Simulation summary

InGaZnO4 in the amorphous state, Ga atom (bonded to 4 O at 1.80 to 1.86 Å), defect-free, quenched sample 1 by r2SCAN with semicore states (remark: such values missed their lab check; a learned potential made the glass) -> C_Q (e²qQ/h) of ⁷¹Ga 13.2 MHz